Computed values

Compound	Symmetry	System	Method	Remark	Result
C3H6O	#14	P = 6 GPa	rVV10	doubtful	hole mass (harmonic mean over directions) 3.737 m_e
Cs3SO4F	I4/mcm	-	r2SCAN meta-GGA	doubtful	hole mass (harmonic mean over directions) 5.097 m_e
ordered Ga0.25Al0.75Sb0.25As0.75	#156	-	r2SCAN meta-GGA	-	hole mass (harmonic mean over directions) 0.242 m_e
ScSb3Se4Te2	-	sheet, εyy = +3%, other strain components zero, y in-plane and ⊥ shortest lattice vector	DFT-LDA	-	hole mass (harmonic mean over directions) 0.614 m_e
K2CuAuI6	#139	-	EV93	-	hole mass (harmonic mean over directions) 0.296 m_e; median energy of the optical transitions 1.229 eV
InTlF6	#148	using the BiTlF6 cell parameters	revTPSS	doubtful	hole mass (harmonic mean over directions) 1.724 m_e
NaIn4I5	#166	-	LAK	-	hole mass (harmonic mean over directions) 0.370 m_e
Bi2Si3O9	#176	+1.5% biaxial strain in (10-10), no Poisson relaxation	DFT (PBEsol)	-	hole mass (harmonic mean over directions) 2.322 m_e; energy relative to the unstrained cell 1.995 meV/atom; mean in-plane stress, positive in tension 1.896 GPa